Calculated properties

PBEsol gives diffusion of the pair of substitutional Mg and a vacancy on Al sites along the (112)[1-10] symmetric tilt grain boundary in θ-CuAl2 (remark: not checked against measurements; the defect's lowest form includes an antisite, and might come apart) a point-defect segregation energy from bulk CuAl2 (negative if exothermic) of -0.93 eV.